First-principles data

According to transition-state theory on rev-vdW-DF2//r2SCAN+rVV10 (no better than guessing on published processes), the initial uptake of MoOCl4 with no inhibitor on bare cubic TaN(100), distorted versus amorphous SiO2 with 4.1 OH per nm² (precursor at 10 Pa) (remark: this method missed its lab check on sticking probabilities; first steps on ideal surfaces, not a film's selectivity; one patch of a glass that a learned potential made; the slab has a lower form; this approach missed its lab check on selectivity; uptake on TaN(100) may be too high) has a log₁₀(r(TaN(100))/r(SiO2)), T = 250 °C of 2.3, a log₁₀(r(TaN(100))/r(SiO2)), T = 400 °C of 2.9 and a log₁₀(r(TaN(100))/r(SiO2)), T = 550 °C of 3.2.